{"formula": "MgNi2", "sg": "P63/mmc", "xc": "r²SCAN", "E_f [eV atom⁻¹]": -0.2, "experiment": "MgNi2 (MgNi2 type (C36), P63/mmc): formation enthalpy -55.3 kJ/mol (298 K)"}